DFT results

PBEsol run on normal spinel MgAl₂O₄, uniaxial strain ∥ [111]: -1.2% finished: energy difference ΔE with respect to the unstrained lattice = 1.470 meV per atom, σ (uniaxial, tension positive) = -4.122 GPa
r2SCAN run on Hg4Se3Te (space group Pmm2) (remark: without LO-TO splitting) finished: maximum zone-center phonon frequency (no LO-TO splitting) = 166 1/cm